DFT results

- B1 Br2 O3 Rb1 Zn2 (space group R32), evaluated at temperature T = 300 K: r2SCAN meta-GGA lattice thermal conductivity 1.1 W/(m K), isotopically pure lattice thermal conductivity 1.1 W/(m K), lattice thermal conductivity in 100 nm grains 0.99 W/(m K), lattice thermal diffusivity 0.79 mm²/s, heat capacity weighted anharmonic linewidth percent of frequency 3.6
- HfTa(PO4)3 (space group R3c), at 300 K: r2SCAN meta-GGA lattice thermal conductivity (a) 1.5 W/(m K), lattice thermal conductivity (b) 1.5 W/(m K), lattice thermal conductivity (c) 1.2 W/(m K)
- In1 O8 Rb1 Se2 (space group R-3), evaluated at temperature T = 300 K: r2SCAN meta-GGA lattice thermal conductivity 1.3 W/(m K), isotopically pure lattice thermal conductivity 1.3 W/(m K), lattice thermal diffusivity 0.66 mm²/s, heat capacity weighted anharmonic linewidth percent of frequency 4.0
- scandium selenite (space group P63/m), evaluated at temperature T = 300 K: r2SCAN meta-GGA lattice thermal conductivity 1.7 W/(m K), isotopically pure lattice thermal conductivity 1.7 W/(m K), lattice thermal conductivity in 100 nm grains 1.4 W/(m K), lattice thermal diffusivity 0.85 mm²/s, heat capacity weighted anharmonic linewidth percent of frequency 3.2
- lanthanum pentaphosphate (space group P21/c), evaluated at temperature T = 300 K: r2SCAN meta-GGA lattice thermal conductivity (a) 1.9 W/(m K), lattice thermal conductivity (b) 0.64 W/(m K), lattice thermal conductivity (c) 1.3 W/(m K)
- thallium dodecahydro-closo-dodecaborate (space group Fm-3), evaluated at temperature T = 300 K: r2SCAN meta-GGA lattice thermal conductivity 0.50 W/(m K), isotopically pure lattice thermal conductivity 0.51 W/(m K), lattice thermal conductivity in 100 nm grains 0.44 W/(m K), lattice thermal diffusivity 0.37 mm²/s
- Ba1 C1 Cl1 N1 S1 (space group P21/m), evaluated at temperature T = 300 K: r2SCAN meta-GGA lattice thermal conductivity (b) 1.7 W/(m K), lattice thermal conductivity (c) 0.97 W/(m K)
- Ba3 O12 Sr1 W2 Zn2 (space group R3m), evaluated at temperature T = 300 K: r2SCAN meta-GGA lattice thermal conductivity (a) 1.9 W/(m K), lattice thermal conductivity (b) 1.9 W/(m K), lattice thermal conductivity (c) 1.9 W/(m K)
- cesium triborate (space group P212121), evaluated at temperature T = 300 K: r2SCAN meta-GGA lattice thermal conductivity (b) 2.0 W/(m K)
- chromium metaphosphate (space group P21/c), evaluated at temperature T = 600 K: r2SCAN+U lattice thermal conductivity (a) 1.5 W/(m K), lattice thermal conductivity (b) 1.6 W/(m K), lattice thermal conductivity (c) 2.0 W/(m K)
- O24 P6 Sn3 W1 (space group R3), evaluated at temperature T = 300 K: r2SCAN meta-GGA lattice thermal conductivity (a) 1.4 W/(m K), lattice thermal conductivity (b) 1.4 W/(m K), lattice thermal conductivity (c) 1.2 W/(m K)
- Zn4B6O12Te (space group I-43m), at 600 K: r2SCAN meta-GGA lattice thermal conductivity 6.6 W/(m K), lattice thermal conductivity in 100 nm grains 4.1 W/(m K), lattice thermal diffusivity 1.9 mm²/s
- sodium sulfite (space group P-3), evaluated at temperature T = 300 K: r2SCAN meta-GGA lattice thermal conductivity 1.4 W/(m K), isotopically pure lattice thermal conductivity 1.4 W/(m K), lattice thermal conductivity in 100 nm grains 1.3 W/(m K), lattice thermal diffusivity 0.56 mm²/s, heat capacity weighted anharmonic linewidth percent of frequency 5.8
- Ga1 K1 O12 P4 (space group C2/m), evaluated at temperature T = 300 K: r2SCAN meta-GGA lattice thermal conductivity 1.6 W/(m K), isotopically pure lattice thermal conductivity 1.6 W/(m K), lattice thermal conductivity in 100 nm grains 1.5 W/(m K), lattice thermal diffusivity 0.91 mm²/s, heat capacity weighted anharmonic linewidth percent of frequency 2.5
- KBe2(BO3)F2 (space group R-3c), at 300 K: r2SCAN meta-GGA lattice thermal conductivity 3.7 W/(m K), isotopically pure lattice thermal conductivity 3.8 W/(m K), lattice thermal conductivity in 100 nm grains 3.5 W/(m K), lattice thermal diffusivity 1.7 mm²/s, heat capacity weighted anharmonic linewidth percent of frequency 3.9; vs measured: KBe2(BO3)F2 (R32): thermal conductivity 2.5 W/(m K) (single crystal)
- Ni1 O12 P4 Zn1 (space group C2/c), evaluated at temperature T = 300 K: r2SCAN+U lattice thermal conductivity 2.3 W/(m K), isotopically pure lattice thermal conductivity 2.3 W/(m K), lattice thermal conductivity in 100 nm grains 1.9 W/(m K), lattice thermal diffusivity 1.0 mm²/s, heat capacity weighted anharmonic linewidth percent of frequency 2.0
- Co1 Mg1 O12 P4 (space group C2/c), evaluated at temperature T = 600 K: r2SCAN+U lattice thermal conductivity 1.7 W/(m K), isotopically pure lattice thermal conductivity 1.7 W/(m K), lattice thermal diffusivity 0.56 mm²/s, heat capacity weighted anharmonic linewidth percent of frequency 3.9
- RbBO2 (space group R-3c), at 300 K: r2SCAN meta-GGA lattice thermal conductivity (a) 0.93 W/(m K), lattice thermal conductivity (b) 0.93 W/(m K), lattice thermal conductivity (c) 0.67 W/(m K)
- Tl3BO3 (space group P63/m), at 300 K: r2SCAN meta-GGA lattice thermal conductivity 0.95 W/(m K), isotopically pure lattice thermal conductivity 0.96 W/(m K), lattice thermal conductivity in 100 nm grains 0.83 W/(m K), lattice thermal diffusivity 0.59 mm²/s, heat capacity weighted anharmonic linewidth percent of frequency 5.7
- C3H4LiN7O (space group P-1), evaluated at temperature T = 300 K: r2SCAN+rVV10 lattice thermal conductivity (a) 4.0 W/(m K)
- La1 O9 Ta3 (space group Pnma), evaluated at temperature T = 300 K: r2SCAN meta-GGA lattice thermal conductivity (a) 2.0 W/(m K), lattice thermal conductivity (b) 5.1 W/(m K), lattice thermal conductivity (c) 1.7 W/(m K)
- bismuth metaphosphate (space group P21/c), evaluated at temperature T = 600 K: r2SCAN meta-GGA lattice thermal conductivity (b) 1.4 W/(m K)
- gallium arsenate (space group C2221), evaluated at temperature T = 600 K: r2SCAN meta-GGA lattice thermal conductivity 3.3 W/(m K), isotopically pure lattice thermal conductivity 3.3 W/(m K), lattice thermal conductivity in 100 nm grains 2.6 W/(m K), lattice thermal diffusivity 1.3 mm²/s, heat capacity weighted anharmonic linewidth percent of frequency 3.6
- Be3 F9 Rb1 Zn1 (space group P-6c2), evaluated at temperature T = 300 K: r2SCAN meta-GGA lattice thermal conductivity (a) 1.1 W/(m K), lattice thermal conductivity (b) 1.1 W/(m K), lattice thermal conductivity (c) 1.8 W/(m K)
- B6 Ba2 Mg1 O12 (space group R-3), evaluated at temperature T = 600 K: r2SCAN meta-GGA lattice thermal conductivity (a) 1.9 W/(m K), lattice thermal conductivity (b) 1.9 W/(m K), lattice thermal conductivity (c) 1.4 W/(m K)
- Fe2(C2O4)(HPO4)2·2H2O (space group P-1), evaluated at temperature T = 300 K: r2SCAN+U+rVV10 lattice thermal conductivity 3.2 W/(m K), isotopically pure lattice thermal conductivity 3.2 W/(m K), lattice thermal conductivity in 100 nm grains 2.4 W/(m K), lattice thermal diffusivity 1.4 mm²/s, heat capacity weighted anharmonic linewidth percent of frequency 3.2
- Co1 O14 S2 Sm2 Te2 (space group P-1), evaluated at temperature T = 300 K: r2SCAN+U lattice thermal conductivity (a) 2.9 W/(m K), lattice thermal conductivity (b) 2.0 W/(m K), lattice thermal conductivity (c) 1.9 W/(m K)
- Ca1 Mn1 O12 P3 Ti1 (space group Cc), evaluated at temperature T = 300 K: r2SCAN+U lattice thermal conductivity 1.6 W/(m K), isotopically pure lattice thermal conductivity 1.6 W/(m K), lattice thermal conductivity in 100 nm grains 1.5 W/(m K), lattice thermal diffusivity 0.74 mm²/s, heat capacity weighted anharmonic linewidth percent of frequency 4.0
- Nb1 O12 P3 Zr1 (space group R3c), evaluated at temperature T = 300 K: r2SCAN meta-GGA lattice thermal conductivity 1.6 W/(m K), isotopically pure lattice thermal conductivity 1.6 W/(m K), lattice thermal conductivity in 100 nm grains 1.5 W/(m K), lattice thermal diffusivity 0.89 mm²/s, heat capacity weighted anharmonic linewidth percent of frequency 3.5
- CaVP4O12 (space group C2/c), at 300 K: r2SCAN+U lattice thermal conductivity 2.0 W/(m K), isotopically pure lattice thermal conductivity 2.0 W/(m K), lattice thermal conductivity in 100 nm grains 1.7 W/(m K), lattice thermal diffusivity 0.99 mm²/s, heat capacity weighted anharmonic linewidth percent of frequency 2.1
- SCBO (space group I-42m), evaluated at temperature T = 300 K: r2SCAN meta-GGA lattice thermal conductivity (a) 2.4 W/(m K), lattice thermal conductivity (b) 2.4 W/(m K), lattice thermal conductivity (c) 1.2 W/(m K)
- O4 Sn1 Ti1 (space group I41md), evaluated at temperature T = 300 K: r2SCAN meta-GGA lattice thermal conductivity (a) 3.8 W/(m K), lattice thermal conductivity (b) 3.8 W/(m K), lattice thermal conductivity (c) 3.3 W/(m K)